Simulation summary

| Crystal | Symmetry | Theory | Remark | Formation energy from the elements [eV per atom] |
|---|---|---|---|---|
| MgPdTi8Zn2 | I4/mmm | HSE06 | doubtful: it includes the strain energy of another functional's geometry | -0.20 |
| GaAl5P4As2 | Cm | PET-OMAD-S+D3(BJ) (machine-learned potential) | - | -0.43 |
| Bi2CdO4 | C2/m | r2SCAN+rVV10 | - | -1.22 |
| Ag6Au2Mn | P-1 | HSE06 | - | -0.09 |